Simulation summary

ordered MgSn₀.₅Si₀.₅N₂ (I-4, tetragonal), V_Si×, 40 atoms per supercell by PBEsol => net spin moment of the cell 4.002 μB, largest spin moment on one atom 0.539 μB
VZrAs₂Cl₂ (Pm, monoclinic), 2D sheet, 1L by PBE+D3(BJ) (remark: doubtful) => work function 4.93 eV
MoS2, sheet by HSE06@PBE => ionization energy 6.13 eV
PbF₂ (R-3m, rhombohedral), O_F, 1-in-16 doping, with -3% equibiaxial strain parallel to (111) by r2SCAN+rVV10 => net spin moment of the cell 1 μB, largest spin moment on one atom 0.432 μB
ordered Hf₀.₂₅Zr₀.₂₅Ti₀.₅S₂ (P2, monoclinic) by PBE => formation energy -1.31 eV per atom
Al2NP (R3m) by LDA => computed gap between filled and empty levels 0.000 eV
In6AlGaN8 (Cm) by GFN1-xTB (tight binding) (remark: doubtful: the cell and its end members may not have kept one structure) => energy of mixing from In3AlN4 and In3GaN4 in the C2/m structure -6.501 meV/atom
PtTiSe₂Te₂ (P3m1, trigonal), 2D sheet, 2 layers thick by rVV10+SOC => computed band gap 0.00 eV
PtZrSi₂(100) surface (Pmn2₁, orthorhombic), 8.2 Å slab by PW91 => computed band gap 0.00 eV
Ge3C (P-6m2), (11-20) surface, 3.6 Å film by PBE => work function 4.34 eV
Zr₂CsAs₂(100) surface (I4/mmm, tetragonal), 4.5 Å slab by PBEsol => mean distance to the nearest neighbour 2.812 Å, distance between the film's outermost nuclei 2.011 Å, shortest distance between two atoms 2.585 Å
AgIrSi₂(100) surface (Pmn2₁, orthorhombic), 3.6 Å slab by PET-OMAD-S (machine-learned potential) => surface energy 1.30 J/m²
ordered TiS₀.₅Te₀.₅Se, 2D sheet by HSEsol (remark: doubtful: it includes the strain energy of another functional's geometry) => energy of mixing from Ti2SSe3 and Ti2STe3 as such sheets -6.094 meV/atom
triclinic RuP₄(001) surface, 18.6 Å slab by LDA => computed smallest direct gap 0.431 eV; vs experiment: bulk RuP4 (h, triclinic, P-1): band gap 0.64 eV (powder, 400 to 550 K, thermal gap, twice the resistivity activation energy, resistivity vs temperature)
Mn2NbVO7 (Cm) by MACE-MPA-0 (machine-learned potential) => shear modulus (Hill average) 25.76 GPa, Young's modulus (Hill average) 70.99 GPa, highest zone-centre vibration of the computed cell 830.7 cm⁻¹, energy of mixing from Mn2V2O7 and Mn2Nb2O7 in the C2/m structure -5.562 meV/atom, Poisson's ratio (Hill average) 0.378, longitudinal speed of sound in a polycrystal 5.808 km/s
TaHfSi (Ima2, orthorhombic) by SevenNet-l3i5 (machine-learned potential) (remark: without LO-TO splitting) => highest zone-center phonon 348 cm⁻¹
C54 TiSi₂(001) surface (Fddd, orthorhombic), 4.3 Å slab by PBEsol => work function 4.00 eV; vs experiment: TiSi2 (Fddd): work function 4 eV
ordered PbSi₁.₅Ge₂.₅ (I-4m2, tetragonal), P_Ge (site 1 of 3), 10% P substitution by PBEsol => density of states within about 0.4 eV of the Fermi level 0.205 states/eV per atom
TiZrPbSrO₆ (I-4, tetragonal) by MACE-MPA-0 (machine-learned potential) => highest zone-centre vibration of the computed cell 766.4 cm⁻¹
ordered Al₀.₄In₀.₄Ga₀.₂As (Pm, monoclinic) by PET-MAD-S 1.6+D3(BJ) (machine-learned potential) => shear modulus (Hill average) 33.00 GPa, Young's modulus (Hill average) 84.47 GPa, highest zone-centre vibration of the computed cell 362.8 cm⁻¹, energy of mixing from In4GaAs5 and Al4GaAs5 in the R3m structure 7.478 meV/atom
Ti₃GeO₈ (Imm2, orthorhombic) by LDA => computed band gap 1.83 eV
TaNb₂TiC₄ (P2/m, monoclinic), Hf_Ta, 1 of 4 replaced by r2SCAN => lattice constant a 5.446 Å, lattice constant b 3.149 Å, lattice constant c 5.458 Å, mean distance from the doped site to its 6 nearest neighbours 2.249 Å, change in volume per atom 0.735 %
Nb₂TaHfN₄ (P3m1, trigonal), Ta_Hf×, 32 atoms per supercell by PBEsol => density of states within about 0.4 eV of the Fermi level 0.253 states/eV per atom
HfCu₂P₂(0001) surface (P-3m1, trigonal), 12.2 Å slab by r2SCAN (remark: doubtful: it includes the strain energy of another functional's geometry) => surface energy 0.70 J/m²